Calculated properties

Crystal	Space group	Method	Result
Pt4Si	P4/nmm	PBEsol+SOC	unscreened plasma frequency 4.7 eV; root-mean-square Fermi velocity 0.56 ×10⁶ m/s; Allen–Dynes logarithmically averaged phonon energy 12 meV; root-mean-square phonon energy ħω_2 weighted by electron–phonon coupling 16 meV; electron-phonon coupling constant λ times mean square phonon energy 57 meV²; energy below which phonons contribute 50% of the EPC constant λ 12 meV
Pt2CuAl	P4/mmm	PBEsol+SOC	unscreened plasma frequency 3.9 eV; root-mean-square Fermi velocity 0.64 ×10⁶ m/s; Allen–Dynes logarithmically averaged phonon energy 12 meV; root-mean-square phonon energy ħω_2 weighted by electron–phonon coupling 17 meV; electron-phonon coupling constant λ times mean square phonon energy 47 meV²; energy below which phonons contribute 50% of the EPC constant λ 10 meV
Au4Al3	I4/mmm	PBEsol+SOC	plasma energy ħω_p along a 4.9 eV; c-axis plasma frequency 3.7 eV
SrRh2As2	P21/c	PBEsol	unscreened plasma frequency 2.4 eV; root-mean-square Fermi velocity 0.37 ×10⁶ m/s; electronic density of states N(E_F) for both spin directions 0.31 per eV per atom; electron-phonon coupling parameter λ_ep 0.31; electron–phonon transport coupling constant λ_tr 0.33; phonon energy at 50% of the integrated transport EPC strength λ_tr 13 meV
Nb3AlC2	P63/mmc	r2SCAN	plasma energy ħω_p along a 2.6 eV; c-axis plasma frequency 1.9 eV
Zr6CuBi2	P-62m	r2SCAN	unscreened plasma frequency 2.8 eV; root-mean-square Fermi velocity 0.30 ×10⁶ m/s; Allen–Dynes logarithmically averaged phonon energy 15 meV; root-mean-square phonon energy ħω_2 weighted by electron–phonon coupling 17 meV; electron-phonon coupling constant λ times mean square phonon energy 110 meV²; energy below which phonons contribute 50% of the EPC constant λ 17 meV
NdCuAl3	I4mm	r2SCAN	unscreened plasma frequency 4.6 eV; root-mean-square Fermi velocity 0.80 ×10⁶ m/s; electronic density of states N(E_F) for both spin directions 0.24 per eV per atom; electron-phonon coupling parameter λ_ep 0.21; electron–phonon transport coupling constant λ_tr 0.22; phonon energy at 50% of the integrated transport EPC strength λ_tr 16 meV
LaAl	Cmcm	r2SCAN	unscreened plasma frequency 2.5 eV; root-mean-square Fermi velocity 0.45 ×10⁶ m/s; electronic density of states N(E_F) for both spin directions 0.31 per eV per atom; electron-phonon coupling parameter λ_ep 0.25; electron–phonon transport coupling constant λ_tr 0.24; phonon energy at 50% of the integrated transport EPC strength λ_tr 11 meV
Li2IrIn	F-43m	PBEsol+SOC	unscreened plasma frequency 5.7 eV; root-mean-square Fermi velocity 0.75 ×10⁶ m/s; Allen–Dynes logarithmically averaged phonon energy 11 meV; root-mean-square phonon energy ħω_2 weighted by electron–phonon coupling 22 meV; electron-phonon coupling constant λ times mean square phonon energy 130 meV²; energy below which phonons contribute 50% of the EPC constant λ 8.2 meV
Pd2As	Cmc21	r2SCAN	plasma energy ħω_p along a 3.0 eV; ħω_p,b 3.0 eV; c-axis plasma frequency 2.9 eV
Co3NiSi8	Pm-3m	r2SCAN	unscreened plasma frequency 5.9 eV; root-mean-square Fermi velocity 0.84 ×10⁶ m/s; Allen–Dynes logarithmically averaged phonon energy 29 meV; root-mean-square phonon energy ħω_2 weighted by electron–phonon coupling 35 meV; electron-phonon coupling constant λ times mean square phonon energy 370 meV²; energy below which phonons contribute 50% of the EPC constant λ 36 meV
Sc3Sb2Te	Immm	PBEsol+SOC	unscreened plasma frequency 3.8 eV; root-mean-square Fermi velocity 0.60 ×10⁶ m/s; electronic density of states N(E_F) for both spin directions 0.37 per eV per atom; electron-phonon coupling parameter λ_ep 0.21; electron–phonon transport coupling constant λ_tr 0.26; phonon energy at 50% of the integrated transport EPC strength λ_tr 22 meV
Y2PdPt3Al2	P3m1	PBEsol+SOC	unscreened plasma frequency 4.3 eV; root-mean-square Fermi velocity 0.49 ×10⁶ m/s; electronic density of states N(E_F) for both spin directions 0.53 per eV per atom; electron-phonon coupling parameter λ_ep 0.35; electron–phonon transport coupling constant λ_tr 0.38; phonon energy at 50% of the integrated transport EPC strength λ_tr 14 meV
Ti4C3N	R-3m	r2SCAN	unscreened plasma frequency 4.4 eV; root-mean-square Fermi velocity 0.67 ×10⁶ m/s; Allen–Dynes logarithmically averaged phonon energy 46 meV; root-mean-square phonon energy ħω_2 weighted by electron–phonon coupling 55 meV; electron-phonon coupling constant λ times mean square phonon energy 770 meV²; energy below which phonons contribute 50% of the EPC constant λ 46 meV
WP2	Cmc21	r2SCAN	unscreened plasma frequency 2.4 eV; root-mean-square Fermi velocity 0.43 ×10⁶ m/s; electronic density of states N(E_F) for both spin directions 0.17 per eV per atom; electron-phonon coupling parameter λ_ep 0.19; electron–phonon transport coupling constant λ_tr 0.19; phonon energy at 50% of the integrated transport EPC strength λ_tr 31 meV
CaZnSn	P63mc	PBEsol+SOC	plasma energy ħω_p along a 2.4 eV; c-axis plasma frequency 1.6 eV